Calculated properties

## hexagonal UIr6Ge6 (space group P6/mmm, #191)
PBEsol+SOC results
remark: not the ground state
D(E) averaged from about 0.4 eV below to about 0.4 eV above E_F: 0.697 states/eV per atom
maximum site-projected spin moment: 1.521 μB
maximum absolute m_orb over all atomic sites: 1.903 μB

## SiGe4 (space group R-3m), at 3 GPa
PET-OMat-S (machine-learned potential) results
average volume per atom: 22.1 Å^3/atom

## trigonal In3Ga4BSb8 (space group P3m1, #156)
r²SCAN results
formation enthalpy: -0.04 eV per atom

## orthorhombic V2CrRh5 (space group Amm2, #38), Amm2-type order, 50% pairs of dissimilar atoms
HSE06 results
calculated VBM–CBM gap: 0.00 eV

## orthorhombic LaY2ScP4 (space group Imma, #74), biaxial ε_∥ = -0.75%, (001) plane
PBEsol results
total energy per atom referenced to zero strain: 1.433 meV/atom
mean in-plane stress σ_∥ (positive = tensile): -1.334 GPa

## ferroelectric LiTaO3 (space group R3c)
PBEsol0 results
calculated lowest direct bandgap: 6.004 eV
measured: smallest direct gap 4.9 eV (298 K)

## cubic AuCu7 (space group Fm-3m, #225)
GFN1-xTB (tight binding) results
polycrystalline longitudinal sound velocity: 3.439 km s⁻¹
transverse elastic wave velocity in the polycrystal: 1.482 km s⁻¹
θ_D from elastic constants: 204.4 K

## ZrTa3Pt2Ge4 (space group Cm), +0.5% uniaxial strain along [001]
HSE06 results
calculated VBM–CBM gap: 0.00 eV

## cubic Ne (space group Im-3m, #229), +3% (001) biaxial strain, out-of-plane dimension fixed
HSE06+D3 results
remark: doubtful: two programs disagree under rVV10
directionally averaged hole effective mass (harmonic mean): 5.938 m₀
total energy per atom referenced to zero strain: -2.680 meV/atom

## trigonal SnPt2S2Se4 (space group P3m1, #156), ε = +1.5% along [0001], all other strain components zero
LDA results
D(E) averaged from about 0.2 eV below to about 0.2 eV above E_F: 0.110 states/eV per atom

## LuVO3 (space group Pnma), at 5 GPa
PBEsol results
D(E) averaged from about 0.4 eV below to about 0.4 eV above E_F: 0.468 states/eV per atom
spin polarization near E_F: 97.39 %
maximum site-projected spin moment: 1.770 μB
measured: LuVO3 (distorted perovskite, Pnma) at ambient pressure: ordered moment 1.18 μB (for V, 4.2 K, neutron diffraction)

## Fe2TeS6 (space group P42/mnm)
HSEsol results
maximum site-projected spin moment: 3.021 μB

## trigonal CaYLi2Ga2 (space group P-3m1, #164)
r2SCAN+SOC results
calculated VBM–CBM gap: 0.00 eV

## orthorhombic MnGa2BiO8 (space group Cmmm, #65)
LDA results
net magnetic moment μ: 0.15 μB per atom

## trigonal NaCu2LaP2 (space group P-3m1, #164)
HSE06 results
remark: doubtful: it includes the strain energy of another functional's geometry
formation enthalpy: -0.83 eV per atom

## tetragonal Mg7MnO8 (space group P4/mmm, #123), ε = +1% along [110], all other strain components zero
rigid-ion Morse (force field) results
total energy per atom referenced to zero strain: 0.859 meV/atom
longitudinal stress in uniaxial tension (+) or compression (−): 2.814 GPa